HSE06 run on LaMnP2Ru (I-4m2, no. 119), (100) surface plane, film 4.0 angstroms in thickness (remark: doubtful: it includes the strain energy of another functional's geometry) finished: surface energy per unit area = 1.2 J/m²
HSE06 run on AlHf3Ru4 (Pmmm, no. 47) finished: elastic Debye temperature θD = 396.3 K
vdW-DF-C09 run on Ge3Sc5 (P6_3/mcm, no. 193), sodium incorporated on the scandium sublattice (15-fold site), 1 out of 20 (remark: doubtful: it includes the strain energy of another functional's geometry) finished: ΔE_sub = 2.1 eV
PBEsol run on Pt4S2Se3Te3 (Pm, no. 6) finished: electronic DOS in a window of about ±0.4 eV centered on the Fermi energy = 0.307 states/eV per atom